First-principles data

At the r2SCAN+rVV10 level, the (211) surface of CuGaSi2As4 (I-4) shows a surface formation energy of 0.97 J/m^2.
At the r2SCAN meta-GGA level, the (101̄1) surface of rhombohedral Zr₃Pb₄GeO₁₂ (R3m) shows a surface formation energy of 0.91 J/m^2.